{"formula": "clean InAs(110)", "case": "reaction Sb(CH3)3(g) → Sb(CH3)2* + CH3* (dissociative adsorption; Sb(CH3)2 goes to the As atom and CH3 to the In atom) at two bonded surface atoms (bare In and bare As), 1.57 nm² cell", "xc": "transition-state theory on HSE06-D3(BJ)//r2SCAN+rVV10", "remark": "r2SCAN+rVV10 missed its lab check on barriers; a higher saddle may lie on the way", "lg(r/s⁻¹) per free surface site, gas → TS, 1 Torr, 400 °C": -5.7, "lg(r/s⁻¹) per free surface site, gas → TS, 1 Torr, 550 °C": -4.5, "lg(r/s⁻¹) per free surface site, gas → TS, 1 Torr, 700 °C": -3.6, "log10(k/s⁻¹) from the adsorbed state at 400 °C": -2.6, "log10(k/s⁻¹) from the adsorbed state at 550 °C": 0.2, "log10(k/s⁻¹) from the adsorbed state at 700 °C": 2.2}
{"formula": "(Pb, Ta) co-doped anatase TiO2 (1 Pb_Ti + 2 Ta_Ti in 16 f.u.)", "case": "space group P1, fully optimized lattice, most stable atomic arrangement found, axes referred to ideal anatase with a ≤ b", "xc": "PBEsol on r2SCAN+rVV10 geometries", "remark": "not checked against measurements", "site-averaged aa component of the Pb Born effective charge tensor [e]": 3.51, "site-averaged b-axis Born effective charge of lead [e]": 3.23, "avg. Pb Born effective charge (BEC, cc component) [e]": 3.76, "site-averaged aa component of the O Born effective charge tensor [e]": -3.05, "site-averaged b-axis Born effective charge of oxygen [e]": -3.10, "avg. O Born effective charge (BEC, cc component) [e]": -2.68}
{"formula": "gaseous MoOI2", "case": "name: diiodooxomolybdenum", "xc": "G0W0@ωB97X-D3(BJ)//ωB97X-D3(BJ)", "remark": "not checked against measurements", "binding energy of occupied level 1, counted from the highest, with levels of like energy grouped [eV]": 8.8, "binding energy of occupied level 2, counted from the highest, with levels of like energy grouped [eV]": 9.7, "binding energy of occupied level 3, counted from the highest, with levels of like energy grouped [eV]": 10.0, "binding energy of occupied level 4, counted from the highest, with levels of like energy grouped [eV]": 10.3, "binding energy of occupied level 5, counted from the highest, with levels of like energy grouped [eV]": 10.5, "binding energy of occupied level 6, counted from the highest, with levels of like energy grouped [eV]": 10.6}
{"formula": "clean Ge(001)-2x1", "case": "reaction AsCl3(g) → AsCl2* + Cl* (dissociative adsorption; the two halves go to the two atoms of one dimer) at whichever two nearby dimer atoms give the lowest path (bare Ge and bare Ge), 2.56 nm² surface cell", "xc": "RPBE//r2SCAN+rVV10", "remark": "r2SCAN+rVV10 missed its lab check on barriers", "forward reaction barrier from the adsorbed state [eV]": 0.07, "ΔE_TS with reactants at infinite separation as reference [eV]": 0.17, "backward reaction barrier [eV]": 1.46, "overall energy barrier (largest rise from any state to a later one) [eV]": 0.17}